compound	space group	system	theory	result
Pt5InP	P4/mmm	Ge substituting for P, 1 in 4	revPBE	density of states within about 0.4 eV of the Fermi level 0.251 states/eV per atom
Mo1 N1 W1	Imma	-	MACE-MPA-0 (machine-learned potential)	volume 12.2 Å³ per atom
(010)-oriented Au2 O3 surface	Fdd2	6.5 Å thick film	PBE	electron affinity 6.43 eV
ordered Ge₀.₂₅Sn₀.₇₅O₂	P3	-	PBE	computed band gap 2.05 eV